Crystal & Space group & Case & Theory & Remark & Result \\
\hline
NbMoCo4 & F-43m & -3.6% biaxial strain in the (001) plane, other dimensions held & DFT (PBEsol) & - & D(E) averaged from about 0.2 eV below to about 0.2 eV above E_F 1.623 states/eV per atom; E_strain 67.50 meV per atom; average in-plane normal stress (+ tensile, − compressive) -27.32 GPa \\
WO2 & P42/mnm & on the lattice of RuO2 & WC & - & D(E) averaged from about 0.2 eV below to about 0.2 eV above E_F 0.763 states/eV per atom \\
Mg2PdZn & P4/mmm & - & revTPSS & - & D(E) averaged from about 0.2 eV below to about 0.2 eV above E_F 0.300 states/eV per atom \\
KSb2 & Fd-3m & - & PBEsol+D3(BJ) & doubtful & D(E) averaged from about 0.2 eV below to about 0.2 eV above E_F 0.843 states/eV per atom \\
VSn2PtS8 & - & 2D sheet, strained -0.8% along both in-plane axes & DFT-LDA & - & D(E) averaged from about 0.2 eV below to about 0.2 eV above E_F 0.299 states/eV per atom; spin polarisation in the vicinity of the Fermi level 91.77 %; maximum spin magnetic moment on a single atom 0.855 μB; E_strain 1.500 meV per atom; average in-plane stress σ_2D (+ tensile, − compressive) -0.757 N/m \\
Pt2SSeTe2 & Pm, no. 6 & - & DFT-LDA & - & D(E) averaged from about 0.2 eV below to about 0.2 eV above E_F 0.332 states/eV per atom \\
NiIn3 & P63/mmc & - & r2SCAN meta-GGA & doubtful & D(E) averaged from about 0.2 eV below to about 0.2 eV above E_F 0.417 states/eV per atom \\
GdRh5 & P6/mmm & on the lattice of GdCo5 & WC & - & D(E) averaged from about 0.2 eV below to about 0.2 eV above E_F 0.877 states/eV per atom; spin polarisation in the vicinity of the Fermi level 3.18 % \\
AgF & I4/mmm, no. 139 & with the lattice vectors of HgF & rev-vdW-DF2 & - & D(E) averaged from about 0.2 eV below to about 0.2 eV above E_F 0.774 states/eV per atom; average band velocity magnitude at E_F 1.136 10⁵ m/s \\
Hf7V & P-6m2, no. 187 & biaxial ε_∥ = -2%, (0001) plane & DFT (PBEsol) & doubtful: the average over energy may be far from the value at the Fermi level itself, and can even change the other way & D(E) averaged from about 0.2 eV below to about 0.2 eV above E_F 1.213 states/eV per atom \\
AuNiPdSn & P3m1, no. 156 & (11-20) in-plane biaxial strain of +2.4%, no out-of-plane cell relaxation & DFT (PBE) & - & D(E) averaged from about 0.2 eV below to about 0.2 eV above E_F 0.543 states/eV per atom; average band velocity magnitude at E_F 4.546 10⁵ m/s; E_strain 14.79 meV per atom; average in-plane normal stress (+ tensile, − compressive) 4.640 GPa \\
bcc Cs & - & under uniaxial strain of -2.4% in the [001] direction & r2SCAN+rVV10 & - & D(E) averaged from about 0.2 eV below to about 0.2 eV above E_F 1.176 states/eV per atom; average band velocity magnitude at E_F 6.172 10⁵ m/s \\